Calculated properties

1. In₂GaAl₂N₅ [I-4m2, #119], Ga_Al (q = 0), 50-atom supercell, elemental reference states: HSE (remark: doubtful: it includes the strain energy of another functional's geometry) E_f 1.8 eV
2. Pb5CdS3Se3 [Pmm2]: r²SCAN a-axis length 4.221 Å, b lattice parameter 6.024 Å, unit-cell parameter c 12.71 Å
3. Y₂CoNiB₂N₂ [P-4m2, #115], Zn_Co, 1 out of 4: HSE energy of substitution 0.8 eV
4. Rb₂PdCl₄F₂ [C2/m, #12], Co_Pd, 1 out of 4: GGA-PBEsol M_tot per cell 1 μ_B, maximum atom-resolved spin moment 0.831 μ_B
5. CoPt₂ (100) [I4/mmm, #139], t_film = 5.4 Å: MACE-MPA-0 (machine-learned potential) specific surface energy 2.0 J/m^2
6. Mg₆ZnAl [Cmmm, #65]: PET-OMat-S (machine-learned potential) mean atomic volume 21 Å^3/atom
7. FeAl₅ [I4/mcm, #140]: GGA-PBEsol N(E) within ~0.4 eV of EF 0.613 states/eV per atom
8. MgYPd₂ [P4/mmm, #123], Ag_Mg, 1 out of 8: PET-OMAD-S (machine-learned potential) energy of substitution 0.8 eV